DFT results

PET-OMAD-S (machine-learned potential) gives the (11-20) surface of Al1 As5 B2 Ga2 in #160 (7.5 Å film) an E_surf of 0.6 J/m^2. r2SCAN predicts that Ba1 S2 Te1 in #99 has a DOS within ~0.4 eV of EF of 0.169 states/eV per atom. r2SCAN gives the neutral point defect V_Y in Fe3 Ni2 Y1 in #191 (36-atom cell, from the pure elements) a formation enthalpy of 4.3 eV. HSE06 gives the (001) surface of Rh3 Ti2 in #139 (22.4 Å film) (remark: doubtful: it includes the strain energy of another functional's geometry) an E_surf of 1.7 J/m^2. LDA gives the neutral point defect N_Br in Ba2 Br1 C1 I1 N2 in #8 (28-atom cell, from the pure elements) (remark: doubtful: it includes the strain energy of another functional's geometry) a formation enthalpy of 6.7 eV. HSE06 gives In3AsSb2 in Cmc21 a DOS within ~0.4 eV of EF of 0.278 states/eV per atom. PBEsol gives the (001) surface of Ba1 Ru1 Y3 in #51 (6.6 Å film) an E_vac − EF of 2.7 eV. MACE-MPA-0 (machine-learned potential) gives the point defect C_N (site 3 of 7) in In1 N7 Sc5 Y1 in #8 (1 in 28) an energy of substitution of 3.2 eV. PBEsol predicts that Mo1 S8 V2 W1 in #187 has a DOS within ~0.4 eV of EF of 0.279 states/eV per atom, a spin polarization near EF of -21.11 % and a maximum site-projected spin moment of 0.889 μB. r2SCAN predicts that a neutral C vacancy (next to 2 Hf and 4 Ti) in HfTi4C5 in C2/m (30-atom cell, from the pure elements) has a formation enthalpy of 1.0 eV. PBEsol predicts that Li1 Lu1 S2 in #141 has an elastic stiffness coefficient c13 of 24.82 GPa, an elastic stiffness coefficient c33 of 83.48 GPa, an elastic stiffness coefficient c44 of 36.49 GPa, a Hill-averaged Poisson ratio of 0.215, a longitudinal sound velocity vl (polycrystalline) of 4.716 km/s and a transverse elastic wave velocity in the polycrystal of 2.841 km/s. AM05 predicts that the point defect Ni_Mn in Ag1 Au4 Mn1 in #123 (1 in 4) (remark: not the ground state; doubtful: it includes the strain energy of another functional's geometry) has an energy of substitution of 0.3 eV.